First-principles data

crystal & symmetry & system & theory & remark & result \\
\hline
Pt7Fe2 & P-62m & - & optPBE-vdW & doubtful: it includes the strain energy of another functional's geometry & E_form -0.10 eV per atom \\
chalcopyrite CuBS2 & - & -1.6% biaxial strain in the (100) plane & GGA-PBEsol & - & cell volume per atom 13.6 Å³ per atom \\